DFT results

SiGe (P3m1) (-1.5% biaxial strain in the (11-20) plane) was studied in PBEsol, where its ε_⊥ (normal to the (11-20) plane) equals 0.820 %.